DFT results

| crystal | case | method | remark | result |
|---|---|---|---|---|
| amorphous InGaZnO4 | Ga atom (neighbours O at 1.81, 1.82, 1.85 and 1.87 Å; nearest metal Zn at 2.86 Å), defect-free, quenched sample 5 | HSE06 ΔSCF on r2SCAN geometries | not checked against measurements; a learned potential made the glass | core-level Ga 2p binding-energy shift (relative to its element's mean in the defect-free film) -0.03 eV |
| Pca2_1 Hf0.5Zr0.5O2 (100) slab in vacuum (7 cation layers) | polar axis c, Hf and Zr in alternate planes, bare | r2SCAN+rVV10 | not checked against measurements | mean bond length in cation layer 1 (counted from the polarization's positive face) 2.052 Å; mean bond length in cation layer 2 (counted from the polarization's positive face) 2.115 Å; mean bond length in cation layer 3 (counted from the polarization's positive face) 2.130 Å; mean bond length in cation layer 4 (counted from the polarization's positive face) 2.133 Å; mean bond length in cation layer 5 (counted from the polarization's positive face) 2.131 Å; mean bond length in cation layer 6 (counted from the polarization's positive face) 2.117 Å |
| clean Ge(001)-(2×1) surface | reaction SiH3CH3(g) → SiH2CH3* + H* (dissociative adsorption; SiH2CH3 goes to the Ga atom and H to the Ge atom) at the two atoms of one dimer (bare Ge and bare Ga), 2.56 nm² cell | transition-state theory on HSE06-D3(BJ)//r2SCAN+rVV10 | r2SCAN+rVV10 missed its lab check on barriers; one fragment hasn't reached its own site | log10 of the rate of crossing the barrier in s⁻¹ (from the gas at 1 Torr, per free site, 300 °C) 0.0; log10 of the rate of crossing the barrier in s⁻¹ (from the gas at 1 Torr, per free site, 400 °C) 0.3; log10 of the rate of crossing the barrier in s⁻¹ (from the gas at 1 Torr, per free site, 500 °C) 0.5; log10 of the rate constant of crossing the barrier in s⁻¹ (from the adsorbed state, 300 °C) 5.7; log10 of the rate constant of crossing the barrier in s⁻¹ (from the adsorbed state, 400 °C) 6.7; log10 of the rate constant of crossing the barrier in s⁻¹ (from the adsorbed state, 500 °C) 7.4 |
| Si | titanium interstitial defect (Ti_i), in its lowest form at each charge | DD-r2SCAN | - | relaxation volume (charge +2, Fermi level at the valence band top) 10.8 Å³; relaxation volume (charge +2, Fermi level at the conduction band bottom) 5.3 Å³; slope of the formation energy with tensile biaxial strain in the (001) plane (charge +2, Fermi level at the valence band top) -84 meV/%; slope of the formation energy with tensile strain under uniaxial stress along [110] (charge +2, Fermi level at the valence band top, minimum over orientations) -41 meV/%; slope of the formation energy with tensile strain under uniaxial stress along [110] (charge +2, Fermi level at the valence band top, maximum over orientations) -38 meV/% |
| gas-phase reaction SeEt2 + H2O → SeEt(OH) + C2H6 | - | CCSD(T)//PBE0-D3(BJ) | not checked against measurements | reaction enthalpy at 298 K 65.4 kJ/mol |
| gas-phase dissociative electron attachment e⁻ + Ti(OMe)4 → Ti(OMe)3 + OCH3⁻ | - | ωB97M-V//ωB97X-D3(BJ) | not checked against measurements | thermochemical threshold energy at 0 K 2.35 eV |
| the gas-phase dissociative ionization e⁻ + ZrCl3(NHMe) → ZrCl3⁺ + NHMe + 2 e⁻ | - | PBE0-D3(BJ)//ωB97X-D3(BJ) | not checked against measurements | thermochemical threshold energy at 0 K 11.75 eV |
| amorphous multicomponent oxide with In, Ga and Zn cations in a mole ratio of 10:1:1 | O atom (bonded to 3 In; to 4 In without the defect; 3.93 Å from the defect) at an O vacancy (charge +2; the missing O was bonded to 2 In and 1 Ga; nearest metals In at 2.0 Å, In at 2.2 Å, Ga at 2.3 Å, In at 3.6 Å and Zn at 3.8 Å) | r2SCAN meta-GGA | such values missed their lab check; a learned potential made the glass; includes a lasting rearrangement of the glass | quadrupole coupling C_Q of ¹⁷O 3.73 MHz; field-gradient asymmetry η 0.13 |
| *Mo(NH3)Cl → *MoCl + *NH3 on β-Mo2N(001) (Mo/N-terminated) | - | r2SCAN+rVV10//rev-vdW-DF2 | this method puts whole depositions too far uphill; the program warned about an electronic state | reaction energy (each species adsorbed separately) -0.01 eV |
| process SiH(NH2)(g) + e⁻ → Si(NH2)(g) + H⁺(g) + 2e⁻ | - | PBE0-D3(BJ)//ωB97X-D3(BJ) | not checked against measurements | thermochemical threshold energy at 0 K 16.67 eV |
| gallium zinc oxide (amorphous, 1 Ga per 2 Zn) | O atom (bonded to 2 Ga and 1 Zn; to 2 Ga and 2 Zn without the defect; 3.54 Å from the defect) at interstitial H (charge -1; as H on metal; nearest metals Ga at 1.6 Å, Zn at 1.8 Å, Zn at 2.8 Å, Ga at 2.9 Å and Ga at 2.9 Å) | LAK on r2SCAN geometries | such values missed their lab check; a learned potential made the glass; usually not the lowest form at this charge; the sign means little, as η is near 1 | quadrupole coupling C_Q of ¹⁷O 2.40 MHz |
| a-HfO2 with an OH site density of 6.7 sites/nm² | reaction O-H* + HfCp2Me2 → O-Hf(C5H5)Me2* + CpH (HfCp2Me2 = bis(cyclopentadienyl)dimethylhafnium) at a full inhibitor layer of (dimethylamino)trimethylsilane (bound by SiMe3(NMe2) + H* → SiC3H9* + C2H7N; 2.5 per nm²), 1.19 nm² cell, gas at 10 Pa | transition-state theory on HSE06-D3(BJ)//r2SCAN+rVV10 | not checked against measurements; from a constrained structure, not a true saddle; one patch of a glass that a learned potential made; with estimated vibrations | log10 of the rate constant of the reaction from the adsorbed state in s⁻¹ (250 °C) -12.4 |
| pristine Cu(111) | C atom (bonded to 3 H and Si) of intact adsorbed SiH3Me, coverage 1.14 per nm² | RPBE ΔSCF on r2SCAN+rVV10 geometries | its lab check passed, but had no case like this | core-level C 1s binding energy (from the Fermi level, calibrated to one measured line) 284.06 eV |
| amorphous SiO2 surface bearing 4.1 OH groups per nm² | reaction O-H* + SiH2I2 → O-SiH2I* + HI (first ligand exchange), 1.45 nm² cell | transition-state theory on HSE06-D3(BJ)//r2SCAN+rVV10 | r2SCAN+rVV10 missed its lab check on barriers; one patch of a glass that a learned potential made | log10 of the rate constant of crossing the barrier in s⁻¹ (from the adsorbed state, 400 °C) 3.9 |
| a-Al2O3 with an OH site density of 7.2 sites/nm² | WF6 adsorbed on a full inhibitor layer of bis(dimethylamino)dimethylsilane (bound by SiMe2(NMe2)2 + H* → SiC4H12N* + C2H7N; 1.8 per nm²), less one molecule per cell,, 1.11 nm² cell, gas at 10 Pa | transition-state theory on optB88-vdW//r2SCAN+rVV10 | not checked against measurements; one patch of a glass that a learned potential made; the slab has a lower form; with estimated vibrations | log10 of the equilibrium fractional coverage by the intact molecule, ignoring reactions (400 °C) -7.2 |
| wurtzite AlN with 33.3% Sc on the cation sublattice | (0001) film at -3% biaxial strain, one quasi-random Al32Sc16N48 cell | r2SCAN+rVV10 | - | density 3.483 g/cm³; effective polar phonon frequency (perpendicular to c) 638 cm-1; effective polar phonon frequency (along c) 557 cm-1 |